{"compound": "h-BN", "space_group": "P63/mmc", "system": "Si on B's site next to a vacancy of N, at the measured lattice, charge +1, spin 1/2, about C2 symmetry, nucleus: B with 3 N at 1.42 to 1.45 Å, 2.48 Å from the atom with the most spin, mean of 2 alike", "method": "r²SCAN on HSE06 geometries", "remark": "in a test radical the isotropic part was over 25% off the all-electron value", "isotropic component of the boron-11 hyperfine interaction [MHz]": 7.48, "A_dip(¹¹B) (A∥ = A_iso + 2A_dip) [MHz]": 1.19}